Computed values

crystal; space group; case; method; remark; E_f(q = +5, EF = E_VBM) [eV]; E_f(q = +4, EF = E_VBM) [eV]
hexagonal lanthana; No. 164; interstitial Co atom (Co_i), best-case growth conditions for incorporation, μ_Co = 0 eV with the elemental standard state as zero; r2SCAN with HSE06 band edges; "a lower state may be missing; an unsure finite-size correction; not checked against measurements"; -4.63; -4.28